Computed values

Al4NPSb2 [R3m, No. 160], P = 0.5 GPa by r2SCAN -> density of states within about 0.2 eV of the Fermi level 0.093 states/eV per atom
CuAlOS [R3m, No. 160] by PBEsol -> density of states within about 0.2 eV of the Fermi level 0.119 states/eV per atom
Nb6PbGe [P-6m2, No. 187], lattice fixed to that of V6PbGe by TPSS -> density of states within about 0.2 eV of the Fermi level 0.961 states/eV per atom
Mn2SiMoO7 [Cm] by PBEsol -> volume 12.3 Å³/atom